Calculated properties

According to HISS, fluorine incorporated in place of oxygen in an amorphous oxide of In, Ga and Zn in the atomic ratio 5:1:6 (where the removed O had bonds to In (2.03 and 2.09 Å) and Zn (2.05 and 2.44 Å)) (remark: a learned potential made the glass; not checked against measurements; one site in one model; in a larger cell the conduction band may take its electrons) has a (1+/1-) defect level below the bottom of the conduction band of -0.79 eV.
At the optB88-vdW//rev-vdW-DF2 level, the reaction CH3C(C)C(CH)CH3* → CH3C(C)C(C)CH3* + H* on Ru/Si-terminated CsCl-type RuSi(110) (remark: the same calculation in rev-vdW-DF2 missed its lab check) shows an activation energy from the adsorbed reactant of 0.40 eV.
At the HSE06 on r2SCAN+rVV10 geometries level, Ce-doped m-Hf0.5Zr0.5O2 (P21/c), 6.25 cat% Ce (Hf15Zr15Ce2O64 SQS supercell, one configuration, matched to the polar phase's (111) plane at +2% biaxial strain, own lowest-energy orientation) (remark: not checked against measurements) shows an energy referenced to the polar Pca21 film of -3.6 meV per formula unit.
At the binary-encounter-Bethe (BEB) theory on Hartree-Fock orbitals with an ωB97M-V threshold level, gaseous Rh(OMe)3 (name: trimethoxorhodium) (remark: not checked against measurements; Hartree-Fock's electronic state may differ from DFT's) shows a total electron-impact ionization cross section at 70 eV of 16.9 Å², a total electron-impact ionization cross section at 100 eV of 17.1 Å², a total electron-impact ionization cross section at 200 eV of 14.5 Å², a total electron-impact ionization cross section at 500 eV of 8.91 Å² and a total electron-impact ionization cross section at 1000 eV of 5.51 Å².
According to transition-state theory on rev-vdW-DF2//r2SCAN+rVV10, MoF6 adsorbed on Ru(0001) + (2×2)-O_hcp at θ = 1/4 (at a gas pressure of 10 Pa, in a 1.01 nm² simulation cell) (remark: not checked against measurements) has a log₁₀ of the equilibrium fractional surface coverage of the undissociated molecule at 250 °C, reactions excluded of -7.1.
At the LAK on r2SCAN geometries level, an O atom (bonded to 1 In and 2 Ga at 1.82 to 2.15 Å) in amorphous In-Ga-O with In:Ga = 1:1 (no defects, quench #4) (remark: such values missed their lab check; a learned potential made the glass) shows an electric quadrupole coupling constant C_Q of the O-17 nucleus of 4.94 MHz.
At the PBE0-D3(BJ) level, the gas-phase reaction PbH4 → PbH3 + H shows a d(Pb-H) to the leaving ligand in the reactant of 1.747 Å, a total Wiberg-Mayer bond order to the dissociating ligand of 0.95, a compliance-based force constant of the bond that breaks of 202 N/m, a Q_Bader(L), L = leaving ligand, reactant geometry of -0.24 e and a D_e (frozen fragment geometries) of 288 kJ/mol.
According to DLPNO-CCSD(T)/CBS//B3LYP-D4 plus ωB97M-V/SMD solvation with no outer waters, the substitution step from [VO2(OH)2]⁻ to [VO2F(OH)]⁻ in water (HF consumed, H2O released) (remark: not checked against measurements, and ωB97M-V/SMD's mean absolute error on binding constants is 8.1 log units; a large T1 diagnostic) has a log K at 25 °C of 7.6.
At the r2SCAN+rVV10 level, a 3-atom Au cluster on α-cristobalite SiO2(101) with 4.9 single silanols per nm² (lowest form found, unreacted with the surface) (remark: this method missed its lab check; may include a change of the surface itself) shows a single-atom removal energy, referenced to an isolated adatom on the surface of 1.11 eV.
According to rev-vdW-DF2, cyclo-CH2CH2CH2CHCHCH adsorbed on Ir(111) (remark: this method missed its lab check) has a formation energy with CH4(g) and H2(g) as reference states of 3.79 eV.
At the r2SCAN on r2SCAN+rVV10 geometries level, one CO2 molecule in hydrogenated amorphous silicon carbon nitride (SiCN:H) with 39 at.% H (model composition Si36N22C28H54) (remark: not checked against measurements; the glass is a bond-switching model; for the intact gas, which may also react with the glass; in some cells the top is approximate, as no saddle converged) shows an activation energy for permeation, from the gas phase to the top of the easiest path through the glass (median of 5 cells) of 0.47 eV and an energy barrier for diffusion along the easiest path through the glass (highest point minus lowest-energy site, median of 5 supercells) of 0.66 eV.
According to scalar-relativistic ωB97M-V, an isolated system of one neutral vanadium atom and one neutral tungsten atom (lowest-lying state found, classical elastic scattering, repulsive part of the interaction, vs. relative kinetic energy) (remark: not checked against measurements) has a σ_MT(E = 100 eV) of 3.82 Å², a σ_MT(E = 300 eV) of 2.55 Å², a σ_MT(E = 1000 eV) of 1.49 Å² and a σ_MT(E = 3000 eV) of 0.811 Å².
At the scalar-relativistic PBE0 level, an isolated system of one neutral sodium atom and one neutral cesium atom (lowest-lying state found, classical elastic scattering, repulsive part of the interaction, vs. relative kinetic energy) (remark: not checked against measurements; the basis may hold a barely bound electron too tightly) shows a σ_MT(E = 3000 eV) of 0.528 Å².
According to r2SCAN with HSE06 band edges, As_Si in beta-silicon nitride (remark: an unsure finite-size correction; the host's gap may be too narrow; this method missed its lab check) has a (1-/3-) defect level above the top of the valence band of 4.95 eV and a (1-/3-) defect level below the bottom of the conduction band of 0.81 eV.
According to B2GP-PLYP-D3(BJ)//ωB97X-D3(BJ), the gas-phase dissociation AlMe(OAc) → AlMe + OAc (remark: not checked against measurements) has a BDE at 0 K of 4.19 eV.
According to r2SCAN meta-GGA, NiAs-type CuSn (remark: not checked against measurements) has a ħ²ω_p² (Drude, E ∥ a) of 73.0 eV² and a c-axis Drude plasma energy squared of 58.7 eV².